Simulation summary

| formula | space group | system | method | remark | result |
|---|---|---|---|---|---|
| 4H-SiC | P63mc | P on C's site next to P on Si's site, on the hexagonal site of C and the quasi-cubic site of Si, net spin 1 μB at charge +1 and 0 μB at charge 0 | r2SCAN meta-GGA | one charge is never the lowest (negative U); such energies were too low in their lab check | E_abs for electron photoemission to the conduction band from q = 0 (vertical) 1.29 eV; photon energy of vertical emission on hole capture at charge 0, if radiative 1.32 eV; vertical optical transition energy for hole ionization at q = +1 2.59 eV |
| amorphous oxide of In and Zn in the atomic ratio 1:5 | - | O atom (bonded to 2 In and 3 Zn; 3.92 Å from the defect) at interstitial H (charge +1; as a hydroxyl; nearest metals Zn at 2.3 Å, Zn at 2.4 Å, In at 2.5 Å, In at 2.7 Å and Zn at 2.9 Å) | LAK on r²SCAN geometries | such values missed their lab check; a learned potential made the glass; the sign means little, as η is near 1 | C_Q(¹⁷O) -0.93 MHz |
| NaCl-type GaN with 4.17% Sr and 4.17% Si substitution on the cation sublattice | - | stress-free, one quasi-random Ga44Sr2Si2N48 cell | r²SCAN+rVV10 | - | average effective coordination number of N 5.6; d_mean(N), bond length 2.098 Å |
| hydroxylated α-Al2O3(0001) (15.3 bridging OH/nm²) | - | those unreacted O-H bonds that were held in place (17 per cell) around the step O-H* + SiPh(OMe)3 → O-SiPh(OMe)2* + MeOH, 1.4 nm² cell | finite-field PBEsol | not checked against measurements; each bond is taken as a local mode | combined infrared band strength of their stretches prior to the step, for polarisation normal to the surface 85 km/mol |
| ordered Hf0.5Zr0.5O2 | No. 7 | Y_Zr-W_Hf pair, polar orthorhombic phase, Hf and Zr in alternate (001) planes, charge -1, spin 1, about C1 symmetry, nucleus: Zr with 7 O at 2.04 to 2.25 Å, 3.44 Å from the atom with the most spin | PBEsol on HSE06 geometries | hardly checked against measurements for such a metal; the isotropic part lacks core polarization | ⁹¹Zr anisotropic hyperfine coupling constant b (A∥ = a + 2b) -0.31 MHz |
| hydroxylated α-cristobalite SiO2(101) (single silanols, 4.9 OH/nm²) | - | O atom (in C3H7O2V; bonded to V) of the adsorbed product of the step O-VO(OiPr)2* + H → O-VO(OiPr)* + iPrOH (earlier: VO(OiPr)3 binds at O-H and loses OiPr as iPrOH), coverage 0.61 per nm² | HSE06 ΔSCF on r²SCAN+rVV10 geometries | its lab check passed, but had no case like this; the product may have lower forms | O 1s binding energy (referenced to the vacuum level of the adsorbate-free surface, calibrated to one measured line) 536.22 eV; O 1s core-level shift with respect to the substrate line -1.74 eV |
| aqueous [Cr(C2H8NO)(OH)(H2O)4]³⁺ ion | - | octahedral, quartet, ligand bound by 1 alcohol OH, protonated at amine N and coordinated alcohol O; ligand, in any protonation state: ethanolamine | B3LYP-D4/C-PCM with 12 explicit outer waters | - | average of the Cr–OH(alcohol) bond lengths 2.004 Å; average Cr–OH bond length 1.910 Å; mean Cr–O(aqua) distance 2.022 Å; number of hydrogen bonds donated to outer-sphere water molecules 10; number of hydrogen bonds donated to the solute by outer-shell water molecules 1 |
| the reaction HCOOH* → CHOH* + O* on Ir(111) precovered with 1.9 hfac per nm² | - | 1.61 nm² cell, hfac: hexafluoroacetylacetonate | r²SCAN+rVV10//rev-vdW-DF2 | the same calculation in rev-vdW-DF2 missed its lab check on clean surfaces' barriers | forward activation barrier from the adsorbed reactant 0.89 eV; activation energy of the reverse reaction from the separately adsorbed products 0.81 eV |
| Ga_Ni in a-Ni50Ta50 | - | mean over sites | PBEsol on r²SCAN geometries | not checked against measurements; a learned potential made the glass; only 2 sites gave a value; sites were chosen for an easy hop of the host's atom | solute–vacancy binding energy for an adjacent Ni vacancy (positive = attraction) 0.00 eV; ΔE‡ for the hop into a neighboring Ni vacancy 1.48 eV |
| wurtzite AlN | - | C_Al defect, net spin 1 μB at charge +2 and 0 μB at charge +1 | r2SCAN meta-GGA | other motions may carry the capture; one vibration describes it poorly; one charge would lose its carrier to a band; from an extrapolated curve; such barriers missed their lab check, and real ones can be far lower | Marcus activation energy for electron capture by the defect in charge state +2 1.85 eV |
| the reaction Cu(acac)2* → Cu(CH3C(O)CHC(CH2)O)(acac)* + H* on Al-terminated θ-CuAl2(001) precovered with 16.4 H per nm² | - | 1.83 nm² cell, acac: acetylacetonate | harmonic transition-state theory on RPBE//rev-vdW-DF2 | the surface itself rearranges; the layer rearranges into a higher form than its reference, and a lower one may exist; the barrier may be too high, as the path starts above the reactants' lowest state; may include a further rebuilding of the surface; may be too fast, as any rise to the separated fragments isn't counted | base-10 logarithm of the forward reaction rate constant in s⁻¹ at 200 °C -7.5; base-10 logarithm of the forward reaction rate constant in s⁻¹ at 300 °C -4.1; base-10 logarithm of the forward reaction rate constant in s⁻¹ at 400 °C -1.7 |
| single Ta adatom on hydroxylated monoclinic HfO2(-111), with 2.3 terminal OH and 2.3 bridging OH per nm² | - | including any reaction with the surface | rev-vdW-DF2 | the same calculation in r2SCAN+rVV10 missed its lab check; may include a change of the surface itself; it reacts with the surface, and a lower structure may well be missing | single-atom adsorption strength relative to the gas-phase atom (higher = more strongly bound) 4.36 eV |
| aqueous [TeOF4]²⁻ | - | square pyramidal, singlet | B3LYP-D4/C-PCM with no outer waters | - | Te–F bond length 2.130 Å; Te–O distance (terminal oxo) 1.843 Å |
| diffusion of the Si self-interstitial along the coincidence interface of Si-terminated CoSi2(111) with N-terminated WC-type TaN(0001) | - | matched at 7:12 surface cells, rotated by 10.9°, TaN strained by -2.2% and -2.2% | r2SCAN meta-GGA | this method missed its lab check; an idealized interface; the defect's lowest form includes an antisite, and might come apart; a lower structure may exist; the clean interface may be only metastable | segregation energy of the defect from the CoSi2 lattice interior (negative = trapped at the boundary) -1.88 eV |
| (111)-oriented silicon with its outermost atoms capped 1:1 by OH | - | Zr atom (in Cl3Zr; bonded to 3 Cl, and to 3 O of the surface) of reacted ZrCl4 (split into Cl3Zr (on O) and Cl (with no bond to the surface)), coverage 0.87 per nm² | r²SCAN ΔSCF on r²SCAN+rVV10 geometries | not checked against measurements; an idealized termination; other products may be lower; less sure, as electrons probably drifted into a level that the hole pulls down; less sure for a transition metal in a compound | Zr 3d5/2 XPS peak shift in binding energy, referenced to Zr with 4 bonded Cl neighbours in ZrCl4 vapour -2.36 eV; core-hole screening part of the Zr 3d5/2 CLS relative to Zr coordinated to 4 Cl in an isolated ZrCl4 molecule -1.55 eV |
| single-layer WSe2 nanosheet | - | one impact of a neutral 25 eV Ar atom, incident along the normal, on a line that passes 0.51 Å from Se at the top and 1.48 Å from W 1.7 Å below the top, slab at 0 K, at the moment of the greatest force on the projectile | RPBE on r²SCAN geometries | not checked against measurements; one trajectory, not a mean | potential energy U, with U = 0 for the slab at rest and the projectile infinitely far away 16.31 eV |
| reaction CH3OH* + F* → CH3O* + HF* on Rh(111) precovered with 9.9 F per nm² | - | 1.01 nm² cell | rev-vdW-DF2 | this method missed its lab check on clean surfaces' barriers; an adsorbed state may be short-lived | activation energy of the reverse reaction from the separately adsorbed products 1.25 eV |
| amorphous multicomponent oxide with In, Ga and Zn cations in a mole ratio of 5:1:3 | - | O atom (neighbours Zn at 1.89 Å (which has 4 O), Zn at 2.01 Å (4 O), Zn at 2.02 Å (4 O), In at 2.31 Å (5 O); 3.3 Å from the defect) at an O vacancy (charge +2; the missing O was bonded to 2 In and 2 Zn; nearest metals In at 2.1 Å, Zn at 2.4 Å, In at 2.5 Å, Zn at 2.7 Å and Zn at 2.9 Å) | LAK with a full core hole on r²SCAN geometries | such values missed their lab check; a learned potential made the glass; includes a lasting rearrangement of the glass | change in oxygen K-edge X-ray absorption onset energy from that of the same atom without the defect -0.20 eV; shift of the intensity-weighted mean energy of the O K-edge absorption vs. the same atom with the defect absent 0.08 eV |
| a-Al2O3/a-SiO2 stack | - | O atom (bonded to 2 Si at 1.61 to 1.62 Å with an angle of 124°; 5.2 Å from the defect's centre; 2.7 Å into the amorphous SiO2 from the interface) at an O vacancy (charge 0; 0.5 Å into the amorphous Al2O3 from the interface) in a stack | PBEsol ΔSCF on HSE06 geometries | atoms' shifts narrowly missed their lab check; one small model of the interface | O 1s binding energy shift with respect to the same atom without the defect -0.04 eV; O 1s initial-state shift referenced to the same atom without the defect -0.02 eV; ΔEB^final(O 1s), screening term only, vs. the same atom without the defect -0.02 eV |
| amorphous SiO2 between W(110) electrodes with 1.8 more O per nm² | - | O atom (bonded to 2 Si at 1.62 to 1.65 Å with an angle of 141°; 1.9 Å from the defect's centre; 3.3 Å into the amorphous SiO2 from the electrode's outer plane) at an O vacancy (1.7 Å into the amorphous SiO2 from the electrode's outer plane) in a stack | PBEsol ΔSCF on r²SCAN geometries | atoms' shifts narrowly missed their lab check; one small model of the interface; the stack has a lower, rebuilt form; the oxide's binding energies are probably too high | O 1s CEBE (zero at EF, scale calibrated to one measured line) 531.99 eV |
| an extra Re atom in amorphous Ta50N32O18 | - | relaxed from the largest voids, mean over sites | PBEsol on r²SCAN geometries | the same calculation in r2SCAN missed its lab check; a learned potential made the glass; the glass settled further at some sites; single hops understate the barrier to diffusion | min Em (single hop) 1.37 eV; insertion energy at the transition state of the easiest hop, with respect to bulk Re 2.94 eV |
| cubic AsGa | - | O_As-As_Ga pair, charge 0, spin 1/2, about C3v symmetry, nucleus: Ga with 1 O at 1.98 Å and 3 As at 2.45 to 2.51 Å, 3.82 Å from the atom with the most spin, mean of 3 alike | HSE06 hybrid DFT | this charge is never the stable one; the cell is far too small for this state; the isotropic part lacks core polarization | smallest-magnitude principal value of the ⁶⁹Ga hyperfine tensor 424 MHz; intermediate-magnitude principal value of the ⁶⁹Ga hyperfine tensor 424 MHz; largest-magnitude principal value of the ⁶⁹Ga hyperfine tensor 443 MHz |
| regular silicon-silicon bond with extra fluorine close to the interface between SiO2 and Si(001) (model 2) | - | 1.9 Å into the Si from interface 1 | HSE06 hybrid DFT | one site in one model; a metastable level; this method missed its lab check | thermodynamic charge-state transition energy (+1/0) from the top of the silicon valence band 1.06 eV |
| the gas-phase ligand exchange Mo(CH2CHCH2)4 + AlH3 → MoH(CH2CHCH2)3 + AlH2(CH2CHCH2) | - | - | transition-state theory with Eckart tunneling on PW6B95-D3(BJ)//ωB97X-D3(BJ) | not checked against measurements; a lower saddle may exist; one step's saddle wasn't found in DFT; the pair may be trapped as a complex | log₁₀ of the second-order rate constant (cm³ molecule⁻¹ s⁻¹) in the infinite-pressure limit at 100 °C -15.8; log₁₀ of the second-order rate constant (cm³ molecule⁻¹ s⁻¹) in the infinite-pressure limit at 200 °C -15.2; log₁₀ of the second-order rate constant (cm³ molecule⁻¹ s⁻¹) in the infinite-pressure limit at 300 °C -14.7; log₁₀ of the second-order rate constant (cm³ molecule⁻¹ s⁻¹) in the infinite-pressure limit at 400 °C -14.4 |
| hafnon (HfO4Si) | - | vanadium substitutional on Hf, charge -1, spin 1, about Cs symmetry, nucleus: V with 7 O at 2.01 to 2.28 Å, part of the defect and with the most spin | PBEsol on HSE06 geometries | - | atomic spin population (Voronoi partitioning) 1.863 electrons |
| O_i defect in amorphous Ga-Zn oxide, cation ratio Ga:Zn = 1:2 | - | mean over sites | HSE06 + transition-state theory with r²SCAN prefactors | a learned potential made the glass; not checked against measurements; it may sooner change its charge at some sites; a lower hop is often missed | log10 of the excess O²⁻ hopping rate in s⁻¹ over the lowest barrier, charge state -2, at 100 °C 1.9; log10 of the excess O²⁻ hopping rate in s⁻¹ over the lowest barrier, charge state -2, at 250 °C 5.1; log10 of the excess O²⁻ hopping rate in s⁻¹ over the lowest barrier, charge state -2, at 400 °C 6.8 |
| rutile TiO2 | P42/mnm | Tc on Ti's site, charge +3 | r2SCAN meta-GGA | - | QTAIM charge of a single Ti atom 3.6 Å away from the defect centre 2.33 e; mean Bader charge on 3 O atoms at 4.6 Å from the defect centre -1.14 e |
| Al3Zr | No. 139 | suspended (001)-oriented film, 1.94 nm in thickness,, D023 structure, 13 atomic layers, both faces Al-terminated and cut 2.14 Å above the next Al/Zr layer | PBEsol on rescaled r²SCAN geometries | not checked against measurements | E − E_bulk per atom (0 K, μ of excess atoms set to that of metallic Al) 0.158 eV atom⁻¹; 0 K surface excess energy per nominal area with a metallic Al reservoir for off-stoichiometric atoms 1.43 J/m^2 |
| clean Ru(0001) | - | band of the symmetric W-F stretch of F bonded to Ru and W (one mode per cell) at the reacting site after the step WF5* → WF4* + F* (earlier: WF6 dissociates at its bond to F), 1.0 nm² cell | DFT (PBEsol) | such values missed their lab check in r2SCAN+rVV10; the product may have lower forms | ω_harm 545 cm-1 |
| rock salt ZnO with Sc on 8.33% of the cation sites and compensating vacancies on 4.17% of the cation sites | - | stress-free, one quasi-random Zn42Sc4O48 cell | r2SCAN meta-GGA | - | unit-cell parameter a 4.281 Å |
| cubic AsB | - | Cr_B defect, net spin 2 μB at charge +1 and 3 μB at charge 0 | HISS + one-dimensional multiphonon theory with HSE06 coupling | may be a broken-symmetry spin state; from an extrapolated curve; such values missed their lab check badly, and real capture can be far faster | hole capture cross-section σp at 300 K via direct multiphonon emission, defect charge q = 0 before capture 1.4e-14 cm² |
| cleavage of the Ga–O bond by aqueous F⁻ in the GaF2(H2O)-OGa(OH)2(H2O) cluster model of Ga2O3 | - | 3 further explicit waters, etchant at 1 mol/L, a path on which the metal first binds the new group | ωB97M-V/SMD//B3LYP-D4 | this method missed its lab check; the change with temperature is unreliable; the metal has fewer neighbors than in many solids, so may react far more easily than its film; the metal may hold too few waters; ωB97M-V's barriers on metals are below measured ones; forms with a further bridge, which can be much lower, were left out | Δ‡G at 80 °C (greatest increase from the reactants or any preceding local minimum) 42.9 kJ/mol; log10(k_Eyring/s⁻¹) per bond at 80 °C with 1 mol/L etchant 6.5 |